low cordierite Mg2Al4Si5O18 by r2SCAN → magnetic moment per atom 0.0 μB/atom
tetragonal Li2CdSnS4 (space group I-42m, No. 121) by r2SCAN → magnetic moment per atom 0.0 μB/atom
rhombohedral PH2F3 (space group R3, No. 146) by r2SCAN+D4 → formation energy from the elements -1.7 eV atom⁻¹
Rb2BaVI6 (space group P21/c) by PBE → mass density 4.13 g/cm3, formation energy ΔEcp relative to the most competing phases 55 meV/atom, atomisation energy per atom 2.92 eV atom⁻¹